## MgVAsO6 (P-31c)
HSE results
calculated least direct gap: 2.90 eV
calculated band gap with spin-orbit coupling: 2.81 eV

## LaAg6In6 (Immm)
r²SCAN results
electrons per atom (filled shells, La 5d): 2.4
band centre from the Fermi level (filled shells, La 5d): -2.07 eV
electrons per atom (filled shells, La 4f): 0.1
band centre from the Fermi level (filled shells, La 4f): -1.52 eV
electrons per atom (filled shells, Ag 4d): 9.8
band centre from the Fermi level (filled shells, Ag 4d): -5.23 eV

## MgP2 (P4_32_12, tetragonal)
r²SCAN results
mean Bader charge (Mg): 1.61 e
mean Bader charge (P): -0.80 e

## Sc2PtSi2 (Immm, orthorhombic)
r²SCAN results
electrons per atom (filled shells, Sc 3d): 1.9
band centre from the Fermi level (filled shells, Sc 3d): -1.92 eV
electrons per atom (filled shells, Pt 5d): 8.9
band centre from the Fermi level (filled shells, Pt 5d): -4.45 eV
electrons per atom (filled shells, Si 3p): 3.1
band centre from the Fermi level (filled shells, Si 3p): -3.73 eV